Computed values

| formula | system | theory | remark | result |
|---|---|---|---|---|
| Si(001)-(2×1) with H on the surrounding sites and one Ge atom in the nearest non-bonded equivalent top-layer site | reaction Si2H6(g) → SiH3* + SiH3* (dissociative adsorption) at the two atoms of one dimer (bare Si and bare Si), in-plane supercell area 2.36 nm² | transition-state theory on HSE06-D3(BJ)//r²SCAN+rVV10 with a CCSD(T) cluster correction | r2SCAN+rVV10 missed its lab check on barriers | common logarithm of the rate constant in s⁻¹ for the adsorbed reactant to cross the barrier at 800 °C 9.7; common logarithm of the rate constant in s⁻¹ for the adsorbed reactant to cross the barrier at 1000 °C 10.1 |
| low-cristobalite SiO₂(101) with 4.9 single silanol groups per square nanometre | reaction O-Hf(NEt2)3* + H2S → O-Hf(NEt2)2(SH)* + HNEt2 (co-reactant's ligand exchange; following O-H* + Hf(NEt2)4 → O-Hf(NEt2)3* + HNEt2; the grafted Hf is bonded to one O and one OH of the surface), in-plane supercell area 1.63 nm² | transition-state theory on r²SCAN+rVV10 | this method missed its lab check on barriers; a higher saddle may lie on the way; a lower path may exist | common logarithm of the rate constant in s⁻¹ for the adsorbed reactant to cross the barrier at 300 °C 6.2; common logarithm of the rate constant in s⁻¹ for the adsorbed reactant to cross the barrier at 400 °C 7.2 |
| 2×1-reconstructed Si(100) with each dimer atom terminated by one H | reaction Si-H* + InMe3 → Si-InMe2* + CH4 (ligand exchange on a hydrogen-ended surface), in-plane supercell area 1.18 nm² | transition-state theory on rev-vdW-DF2//r²SCAN+rVV10 | not checked against measurements | common logarithm of the rate constant in s⁻¹ for the adsorbed reactant to cross the barrier at 300 °C 3.7; common logarithm of the rate constant in s⁻¹ for the adsorbed reactant to cross the barrier at 400 °C 4.9 |